Formula  Symmetry  Case  Method  Remark  Formation energy [eV]
ScAlN₂  Cm  neutral scandium vacancy defect (site 3 of 3), 36-atom simulation cell, with respect to the elemental phases  PET-MAD-S 1.6 (machine-learned potential)  -  8.81
Ba₂ScPd₄Sb₃  P4̄m2  neutral barium vacancy defect, 30-atom simulation cell, with respect to the elemental phases  r2SCAN+SOC  doubtful: it includes the strain energy of another functional's geometry  3.49